Simulation summary

A Si atom (in SiH3; bonded to 3 H, and to O of the surface) of the adsorbed product of the step O-H* + SiH3(NiPr2) → O-SiH3* + HNiPr2 on hydroxylated hexagonal La2O3(0001) (10.0 OH/nm²) (0.83 nm⁻² coverage) was studied in r²SCAN ΔSCF on r²SCAN+rVV10 geometries (remark: not checked against measurements; one of several forms of this termination; the surface is metastable, as it has a lower form; the product may have lower forms), where its Si 2p3/2 initial-state shift with respect to Si bound to 3 H and N in the gas-phase SiH3(NiPr2) molecule equals -0.33 eV. A Hf atom (bonded to 4 N, and to F of the surface) of intact adsorbed Hf(NMe2)4 on amorphous HfO2 surface at a coverage of 6.7 F atoms per nm² (0.84 nm⁻² coverage) was studied in PBEsol ΔSCF on r²SCAN+rVV10 geometries (remark: not checked against measurements; one small patch, and a learned potential made the glass; the surface is metastable, as it has a lower form; less sure for a transition metal in a compound), where its shift of the Hf 4f7/2 core-electron binding energy (CEBE) from that of Hf bonded to 4 N in an isolated Hf(NMe2)4 molecule equals 1.39 eV. The band of the C-H stretch of CH bonded to two C and Ru (10 modes per cell) at the reacting site after the step RuCp2 → Ru(C5H5)* + C5H5* on Ru(0001) with a (2×2) O adlayer at quarter-monolayer coverage in hcp hollows (in-plane cell area of 1.0 nm²) was studied in PBEsol (remark: the product may have lower forms), where its mean bond distance of the stretching bonds equals 1.093 Å. Within rev-vdW-DF2 with HSE06 band edges, substitutional Fe on the Ta site in ferroelectric lithium tantalate (μi = μi(pure element) for every species) (remark: not checked against measurements) is found to have a midgap formation energy of 7.14 eV and an energetically most favorable charge state, Fermi level halfway between VBM and CBM of -2 e. Within LAK on r²SCAN geometries, an O atom (bonded to 2 In and 1 Ga; 4.00 Å from the defect) at an O vacancy holding one H (charge -1; as H on metal; the missing O was bonded to 1 In, 1 Ga and 2 Zn; nearest metals Zn at 1.6 Å, Ga at 1.7 Å, Zn at 2.0 Å, In at 2.6 Å and Zn at 3.2 Å) in a-InGaZnO (In:Ga:Zn = 4:2:3) (remark: such values missed their lab check; a learned potential made the glass; it may ionize in a larger cell; metals trap two of the electrons, and in HSE06 such forms are almost never as stable as charge +1) is found to have a ¹⁷O quadrupole coupling constant (C_Q) of 4.41 MHz. A Cl interstitial defect in trinickel silicide (Ni3Si) in Pm-3m (alternative low site, Cl in a 6-fold Ni environment, host Ni displaced, 1.15 Å from the nearest perfect-lattice Ni site) was studied in r2SCAN (remark: rough, from a coarse k-mesh), where its trace of the relaxation volume tensor equals 27.3 Å³. A defect pair of substitutional P on the Si site and substitutional Y on the Hf site in zircon-type hafnium silicate (ground-state structure at each charge state q) was studied in HSEsol (remark: not checked against measurements), where its minimum principal component of the elastic dipole tensor for q = 0 (positive = expansive) equals 5.5 eV, its median of the three elastic dipole tensor eigenvalues for the defect with charge 0 (positive when the crystal tends to expand) equals 10.7 eV and its P1 in the 0 charge state (elastic dipole principal values ordered P1 ≥ P2 ≥ P3, positive for dilatation of the crystal) equals 10.8 eV. The ligand transfer F* + AlF(CH3)2 → CH3* + AlF2(CH3), which hands CH3 to a top Zn atom (originally bonded to 4 F and 1 O) on fluorinated wurtzite ZnO (10-10) surface with an F coverage of 11.9 nm⁻² (surface area of 1.34 nm² per cell) was studied in RPBE//r²SCAN+rVV10 (remark: not checked against measurements; the surface is metastable, as it has a lower form), where its energy of the most stable bound configuration located relative to reactants at infinite separation equals -0.96 eV and its reaction energy from the most strongly bound state found to the separated products equals 0.54 eV. A defect pair of substitutional Ga on the Al site and substitutional Ga on the Al site in α-alumina in R-3c (charge -1, spin 1/2, about C1 symmetry, nucleus: Ga with 6 O at 1.86 to 2.12 Å, part of the defect, 2.85 Å from the atom with the most spin) was studied in HSE06 (remark: this charge is never the stable one; the isotropic part lacks core polarization), where its isotropic hyperfine parameter a(⁶⁹Ga) equals 28.5 MHz and its b(⁶⁹Ga) (axial hf term, A∥ = a + 2b) equals -0.23 MHz. Within HSE06 on r²SCAN geometries, an O atom (bonded to 3 In and 1 Zn; to 3 In without the defect; 2.22 Å from the defect) at an O vacancy with one H 3.9 Å away (charge +1; as H on metal; the missing O was bonded to 1 In and 3 Zn; the metals nearest to the vacant site are Zn at 2.0 Å, Zn at 2.1 Å, Zn at 2.4 Å, In at 2.5 Å and In at 3.0 Å) in a-InGaZnO (In:Ga:Zn = 3:1:1) (remark: such values missed their lab check; a learned potential made the glass) is found to have a ¹⁷O quadrupole coupling constant (C_Q) of 2.68 MHz. Within harmonic transition-state theory on rev-vdW-DF2, the reaction Cu(acac)2* → Cu(acac)* + acac* on Al-terminated θ-CuAl2(001) precovered with 1.6 acac per nm² (1.83 nm² cell, acac: acetylacetonate) (remark: this method missed its lab check on clean surfaces' barriers; the surface itself rearranges; the layer rearranges into a higher form than its reference, and a lower one may exist; an adsorbed state may be short-lived; it may split as it lands; the saddle has no imaginary mode on a rigid slab; the saddle is mainly another motion than the bond's breaking; may be too fast, as any rise to the separated fragments isn't counted) is found to have a log10 of the forward rate constant in s⁻¹ at 200 °C of 10.7, a log10 of the forward rate constant in s⁻¹ at 300 °C of 11.1 and a log10 of the forward rate constant in s⁻¹ at 400 °C of 11.4. Within RPBE//r²SCAN+rVV10, the reaction O-H* + WF6 → O-WF5* + HF (first ligand exchange) on hydroxylated monoclinic ZrO2(-111) surface bearing 2.3 terminal OH, 2.3 bridging OH and 2.3 H2O per nm² (in-plane supercell area of 1.33 nm²) (remark: r2SCAN+rVV10 missed its lab check on barriers; a higher saddle may lie on the way; the saddle covers only a later part of the step; the saddle covers only part of the step) is found to have a transition-state energy relative to the adsorbed products of 0.67 eV. A Ga atom (bonded to 4 O; 2.48 Å from the defect) at interstitial H (charge +1; as a hydroxyl; nearest metals Ga at 2.4 Å, Ga at 2.5 Å, In at 2.6 Å, Ga at 2.9 Å and In at 3.3 Å) in amorphous indium-gallium oxide (1:2 In:Ga) was studied in HSE06 on r²SCAN geometries (remark: such values missed their lab check; a learned potential made the glass; includes a lasting rearrangement of the glass), where its quadrupole interaction constant C_Q of the ⁷¹Ga nucleus equals 25.0 MHz. The reaction SiH3Cl(g) → SiH3* + Cl* (dissociative adsorption; the two halves go to facing atoms of two dimer rows) at whichever two nearby dimer atoms give the lowest path (bare Si and bare Si) on clean (001) surface of silicon with 2×1 periodicity (A = 2.36 nm² per surface cell) was studied in RPBE//r²SCAN+rVV10 (remark: not checked against measurements), where its adsorption energy prior to reaction, negative for binding equals 0.17 eV. A random atom in amorphous In-Ga-Zn oxide (In:Ga:Zn = 1:2:1) (defect-free) was studied in r²SCAN ΔSCF (remark: not checked against measurements; a learned potential made the glass), where its avg. ΔBE(Ga 2p) (16 sites, vs. mean Ga BE of the defect-free film) equals 0.11 eV, its minimum ΔEB(Ga 2p) over 16 sites, referenced to the mean for Ga in the defect-free film equals -0.33 eV, its Eb(Ga 2p, highest of 16 sites) − Eb(Ga 2p, defect-free film mean) equals 0.53 eV, its 1-sigma scatter of the gallium 2p core-electron binding energy shift (ΔCEBE) across 16 sites equals 0.22 eV, its ΔEB(Ga 2p) relative to the Ga average in the defect-free film (mean of the 11 sites coordinated to 4 O) equals 0.13 eV and its ΔEB(Ga 2p) relative to the Ga average in the defect-free film (mean of the 5 sites coordinated to 5 O) equals 0.06 eV. Within HSE06 on r²SCAN geometries, an O atom (bonded to 2 In and 2 Zn at 1.98 to 2.15 Å) in amorphous In-Zn oxide (In:Zn = 1:2) (defect-free, quenched sample 6) (remark: such values missed their lab check; a learned potential made the glass; the sign means little, as η is near 1) is found to have a ¹⁷O quadrupole coupling constant (C_Q) of -1.98 MHz. Within r2SCAN, a defect pair of substitutional C on the As site and substitutional Te on the As site in B3 aluminum arsenide (charge 0, Cs symmetry, local vibrational mode: the 8th highest of 13 found about its light atoms, mostly of atoms other than the defect's C, in a phonon gap) (remark: further local modes may be missing) is found to have a KE(Al)/KE(mode) for Al at 2.03 Å from defect C (maximum over 3 such atoms) of 0.29, a kinetic energy distribution (KED) fraction for the 2nd most contributing of 3 Al atoms located 2.03 Å from the defect C of 0.16, a fractional contribution of a nearby aluminum atom to the kinetic energy of the mode (greater of 2 such contributions) of 0.08, a fraction of the mode's kinetic energy on an Al atom 2.03 Å from the defect's C (3rd largest fraction among 3 such atoms) of 0.04, a mode kinetic energy fraction on Al at 2.00 Å from the defect's C of 0.03 and a fractional contribution of a nearby aluminum atom to the kinetic energy of the mode (lesser of 2 such contributions) of 0.02. Within ωB97M-V/SMD//B3LYP-D4, the H3PO4-promoted aqueous hydrolysis of the Si-Si bond of Si(SiH3)2F-SiH3 (Si cluster model) (microsolvated by 3 extra waters, 1 mol/L etchant, associative route) (remark: this method missed its lab check; the change with temperature is unreliable) is found to have an overall free-energy barrier ΔG‡ (80 °C, largest climb from the reactants or any earlier minimum) of 123.2 kJ/mol, a decadic logarithm of the Eyring–Polanyi rate per bond in s⁻¹ at 80 °C with etchant at 1 mol dm⁻³ of -5.4, an overall free-energy barrier ΔG‡ (160 °C, largest climb from the reactants or any earlier minimum) of 139.3 kJ/mol and a decadic logarithm of the Eyring–Polanyi rate per bond in s⁻¹ at 160 °C with etchant at 1 mol dm⁻³ of -3.8. Within HSE06, a near-interfacial V_Ge center in a GeO2-on-Ge(001) stack (0.9 Å into the Ge from interface 1, at a site bonded to 2 Ge + 2 O) (remark: one site in one model; one charge is only metastable; the defect moves or rebonds away from this site; includes a wider rearrangement of the stack; not converged with the cell's size; this method missed its lab check; includes rebonding) is found to have a defect level for the vertical transition from charge -4 to -3, measured from the germanium valence band edge of 0.69 eV and a mass-weighted structural difference between the equilibrium geometries in charge states -3 and -4 of 13.1 amu^½ Å. Within PW6B95-D3(BJ)//ωB97X-D3(BJ), the gas-phase protolysis Ru(Me-amd)2(CO)2 + N2H4 → Ru(Me-amd)(NH2NH)(CO)2 + HMe-amd (HMe-amd: N,N'-dimethylacetamidine, Me-amd: N,N'-dimethylacetamidinate) (remark: the same calculation in ωB97M-V missed its lab check on activation energies; the saddle lies below the separated products) is found to have a Δ‡H at 298 K (singlet PES, referenced to separated reactants) of -14.7 kJ/mol. gallium antimonide (GaSb) in F-43m (under hydrostatic tension) was studied in r2SCAN, where its strain energy at 12% mean linear strain equals 404.3 meV per atom, its strain energy at 14% mean linear strain equals 514.5 meV per atom, its strain energy at 16% mean linear strain equals 629.1 meV per atom and its strain energy at 18% mean linear strain equals 746.1 meV per atom. Al on Zr's site next to N on O's site in HfZrO4 in Pc (polar orthorhombic phase, Hf and Zr in alternate (001) planes, charge +3, at a 3-fold site of O, C1 symmetry, local vibrational mode: the highest of 2) was studied in r2SCAN (remark: its lab check passed, but had no case like this), where its Δω_harm (¹⁴N → ¹⁵N at the defect N) equals -22.7 cm⁻¹. Within r²SCAN with HSE06 band edges, substitutional Nb on the Zn site in MgZn7Se8 in F-43m (ordered alloy, Wyckoff position 4b, coordinated by 4 Se at an average distance of 2.47 Å) (remark: such peaks were too low in GaN) is found to have a peak photon energy emitted if electron capture by the +2 charge state is radiative of 1.69 eV. gas-phase ligand exchange between MoF5 and SiCl4 to form MoClF4 and SiCl3F was studied in ωB97M-V//ωB97X-D3(BJ), where its transmission coefficient κ (Eckart tunneling, highest TS, 100 °C) equals 1, its transmission coefficient κ (Eckart tunneling, highest TS, 200 °C) equals 1, its transmission coefficient κ (Eckart tunneling, highest TS, 300 °C) equals 1 and its transmission coefficient κ (Eckart tunneling, highest TS, 400 °C) equals 1.